Simulation summary

formula  symmetry  system  method  remark  result
Pt2SnHfTe8  C2/m, monoclinic  -  r2SCAN+rVV10  -  density of states N(E) averaged over approximately EF ± 0.4 eV 0.300 states/eV per atom
Ta3WAl12  Immm  -  SCAN  -  density of states N(E) averaged over approximately EF ± 0.4 eV 0.256 states/eV per atom
SnCd3F2  Cmcm, orthorhombic  at 1 GPa  rVV10  -  density of states N(E) averaged over approximately EF ± 0.4 eV 0.214 states/eV per atom
PdTiGe  Pnma, orthorhombic  -  PBEsol  -  density of states N(E) averaged over approximately EF ± 0.4 eV 0.470 states/eV per atom
Cu9IrAg2Ni3  Cm, monoclinic  -  r2SCAN  -  density of states N(E) averaged over approximately EF ± 0.4 eV 0.578 states/eV per atom; spin polarization ratio near the Fermi energy -36.03 %; maximum atom-resolved spin moment 0.676 μ_B
Cu2AgO4  Imma, orthorhombic  -1.5% biaxial strain in the (010) plane  PBEsol  -  density of states N(E) averaged over approximately EF ± 0.4 eV 0.464 states/eV per atom; strain-induced change in total energy 2.742 meV per atom; half-trace of the in-plane stress tensor (compression negative) -2.018 GPa
Ga3Fe13  Amm2, orthorhombic  -  WC  -  density of states N(E) averaged over approximately EF ± 0.4 eV 0.858 states/eV per atom; spin polarization ratio near the Fermi energy -21.77 %; maximum atom-resolved spin moment 2.439 μ_B
PtMn3Nb2  P6_3/mmc, hexagonal  -  r2SCAN-L  -  density of states N(E) averaged over approximately EF ± 0.4 eV 1.009 states/eV per atom
Ni3Ti-type Pt3Ti  -  +2.25% shear strain between [0001] and [11-20]  optPBE-vdW  -  density of states N(E) averaged over approximately EF ± 0.4 eV 0.604 states/eV per atom
Ni2Sc2Ge3  Cmcm, orthorhombic  -  BLYP  -  density of states N(E) averaged over approximately EF ± 0.4 eV 0.469 states/eV per atom
Ru2RhNiMg4Sb4  I222, orthorhombic  -  r2SCAN  -  density of states N(E) averaged over approximately EF ± 0.4 eV 0.501 states/eV per atom
GaInAg4  Cmcm, orthorhombic  -1.5% biaxial strain in the (100) plane, other dimensions held  r2SCAN  -  density of states N(E) averaged over approximately EF ± 0.4 eV 0.216 states/eV per atom; strain-induced change in total energy 5.507 meV per atom; half-trace of the in-plane stress tensor (compression negative) -3.440 GPa
Sn4Pt4PdNi3  Cm, monoclinic  -  r2SCAN  -  density of states N(E) averaged over approximately EF ± 0.4 eV 0.439 states/eV per atom
Ni5AuCu4Bi2  Cm  -  HISS  -  density of states N(E) averaged over approximately EF ± 0.4 eV 0.328 states/eV per atom
W6Si3C2N  P2, monoclinic  -0.5% biaxial strain in the (001) plane  r2SCAN  -  density of states N(E) averaged over approximately EF ± 0.4 eV 0.446 states/eV per atom
InZr6Hf  Amm2, orthorhombic  -1.6% uniaxial strain along [001]  r2SCAN  -  density of states N(E) averaged over approximately EF ± 0.4 eV 1.151 states/eV per atom; strain-induced change in total energy 1.924 meV per atom; σ (uniaxial, tension positive) -1.802 GPa
1T-TiSe2  P-3m1, trigonal  at 4 GPa, started as P-3c1  r2SCAN+rVV10  doubtful  density of states N(E) averaged over approximately EF ± 0.4 eV 0.278 states/eV per atom
TaNbC2  Pm  -  LDA  -  density of states N(E) averaged over approximately EF ± 0.4 eV 0.345 states/eV per atom
Au4NbTa7  I4mm, tetragonal  -  HSE06  -  density of states N(E) averaged over approximately EF ± 0.4 eV 0.510 states/eV per atom
RhMnAsO  Pmmn, orthorhombic  spins up-up-down-down  GAM  -  density of states N(E) averaged over approximately EF ± 0.4 eV 0.331 states/eV per atom; maximum atom-resolved spin moment 4.311 μ_B; relative total energy (ferromagnetic start = 0) 48.85 meV per Mn atom
Ti2MoCN2  I4mm  at 8 GPa  PBEsol  -  density of states N(E) averaged over approximately EF ± 0.4 eV 0.424 states/eV per atom
Hf3VS4Te4  P3m1, trigonal  -  HSE06  -  density of states N(E) averaged over approximately EF ± 0.4 eV 0.172 states/eV per atom; spin polarization ratio near the Fermi energy 19.27 %; maximum atom-resolved spin moment 1.948 μ_B
Ti7Cu4Co  Cmm2, orthorhombic  on the lattice of CoCu4Al7  PBEsol  -  density of states N(E) averaged over approximately EF ± 0.4 eV 1.259 states/eV per atom
TaZrC2  P-3m1, trigonal  -  vdW-DF-cx  -  density of states N(E) averaged over approximately EF ± 0.4 eV 0.256 states/eV per atom
GaAlNAs  Pmm2, orthorhombic  Pmm2 order with 67% unlike pairs  SCAN  -  density of states N(E) averaged over approximately EF ± 0.4 eV 0.117 states/eV per atom
Sc2IrNi2Pt  C2/c  +3.38% shear strain between [001] and [010]  vdW-DF2  -  density of states N(E) averaged over approximately EF ± 0.4 eV 0.861 states/eV per atom
Ni2Fe2Co2Pd  Pm  Pm order with 42% unlike pairs  HSE06  -  density of states N(E) averaged over approximately EF ± 0.4 eV 0.348 states/eV per atom; spin polarization ratio near the Fermi energy -39.40 %; maximum atom-resolved spin moment 3.253 μ_B
CoGe2  Cmce, orthorhombic  -  r2SCAN  -  density of states N(E) averaged over approximately EF ± 0.4 eV 0.390 states/eV per atom; GH 77.08 GPa; Young's modulus (Voigt–Reuss–Hill average) 196.4 GPa; Poisson's ratio νH in the Hill approximation 0.274; longitudinal sound speed in the polycrystalline material 5.564 km s⁻¹; transverse sound velocity vt of the polycrystalline aggregate 3.103 km s⁻¹
Mn3NP  Cmcm, orthorhombic  no spin  r2SCAN+rVV10  -  density of states N(E) averaged over approximately EF ± 0.4 eV 1.239 states/eV per atom; energy relative to the FM-initialized state 613.5 meV per Mn atom
MoWSn2Se8  P3m1, trigonal  +2.25% shear strain between [0001] and [1-100]  BEEF-vdW  -  density of states N(E) averaged over approximately EF ± 0.4 eV 0.278 states/eV per atom
Ni3CoCa2  C2/m, monoclinic  +1.2% uniaxial strain along [010]  HSE12  -  density of states N(E) averaged over approximately EF ± 0.4 eV 0.239 states/eV per atom; spin polarization ratio near the Fermi energy -2.26 %; maximum atom-resolved spin moment 1.874 μ_B
AlAuAg  Fmm2, orthorhombic  -  PBEsol  -  density of states N(E) averaged over approximately EF ± 0.4 eV 0.246 states/eV per atom